Simulation summary

We ran r2SCAN on CdTcO4Br [C2/m] and found that its energy offset between the first and second valence bands is 0.28 eV.
We ran r2SCAN on LaMn$_4$Si$_2$ [Cmmm] and found that its mean atomic volume is 18 Å³/atom.
When Fe$_2$RhGa [F-43m] is calculated with r2SCAN, the average Fe Bader charge is 0.29 e, the average Rh Bader charge is -0.87 e and the average Ga Bader charge is 0.30 e.
When LaPd$_2$F$_{11}$ [I4/mcm] is calculated with r2SCAN, the Pugh's ratio B/G is 2.29, the P-wave velocity V$_P$ is 5.21 km/s, the shear-wave speed c$_s$ is 2.74 km/s, the Debye velocity is 3.06 km/s, the T$_D$ is 372 K and the theoretical minimum κ$_L$ is 0.99 W/(m·K).
We ran r2SCAN on RuAsTe [P2$_1$/c] and found that its shortest Ru–As bond length is 2.54 Å and its shortest Ru–Te bond length is 2.57 Å.
When Fr$_3$PaS$_4$ [Cmmm] is calculated with r²SCAN with spin–orbit coupling, the spin-splitting energy ΔE (VB) is 0.00 meV, the k-linear spin-splitting coefficient of the valence band is 0.00 eV Å, the spin splitting of the conduction band is 0.00 meV and the CB spin-splitting coefficient α is 0.00 eV Å.
We ran r2SCAN on Ce3ZnAlS7 [P63] and found that its bulk modulus B is 57 GPa.
We ran r2SCAN on TiVPtZn [F-43m] and found that its calculated bandgap is 0.0 eV.
When YRh3Ge2 [Imma] is calculated with r2SCAN, the volume-specific absorption cross-section σ$_{abs}$/V of a small sphere in H₂O (400–700 nm) is 17 μm²/μm³ and the volume-specific absorption cross-section σ$_{abs}$/V of a small sphere in H₂O (700–1350 nm) is 4.2 μm²/μm³.
When TbAu2In [No. 225] is calculated with r2SCAN, the Tb 5d PDOS per atom integrated over occupied states is 2.3, the Tb 5d-band center vs. E$_F$ (occupied states) is -2.99 eV, the Au 5d PDOS per atom integrated over occupied states is 9.6, the Au 5d-band center vs. E$_F$ (occupied states) is -4.83 eV, the In 5s PDOS per atom integrated over occupied states is 1.3 and the In 5s-band center vs. E$_F$ (occupied states) is -5.90 eV.
When Ca$_2$RuIrO$_6$ [C2/m] is calculated with r2SCAN, the abs(C$_Q$) for Ru is 125 MHz and the highest Ru NQR frequency is 37.2 MHz.
We ran r2SCAN on LaAu2Sn2 [P4/nmm] and found that its width of the hyperbolic frequency range is 0.00 eV and its mean imaginary dielectric constant ε₂ due to interband transitions at wavelengths of 800 to 2500 nm is 27.